DFT results

formula	symmetry	case	functional	remark	surface energy per unit area [J m-2]
Ga2Ag2Te3S	C2	(001) surface plane	r2SCAN+rVV10	-	0.46
aluminum hafnium nitride (AlHf4N3)	P63/mmc	(10-10) surface plane	r2SCAN meta-GGA	-	1.90
hafnium zirconium oxide (HfZr3O)	R3	(11-23) surface plane	r2SCAN+rVV10	-	2.17
calcium indium nitride (Ca4In2N)	I41/amd	(103) surface plane	r2SCAN meta-GGA	-	0.90
C15 YIr2	Fd-3m	(111) surface	r2SCAN meta-GGA	-	2.16
cadmium tin phosphide chalcopyrite	-	(102) surface plane	r2SCAN meta-GGA	-	0.73
strontium tin oxide (SrSn2O3)	Pnma	(001) surface plane	r2SCAN meta-GGA	-	0.46
iron aluminum silicide (Fe2AlSi)	Pm-3m	(111) surface plane	r2SCAN meta-GGA	-	1.89
Zn7MgCu16Ge8S32	P-42m	(212) surface plane	r2SCAN meta-GGA	may be polar	0.61
Ti9C2N4	P-3c1	(01-14) surface plane	DFT (PBEsol)	-	2.69
bismuth magnesium oxide (Bi2Mg4O9)	P-3c1	(0001) surface plane	r2SCAN+rVV10	-	1.46
silver thioarsenate (Ag3AsS4)	Pmn21	(120) surface plane	r2SCAN meta-GGA	perhaps lowered by a distortion	0.18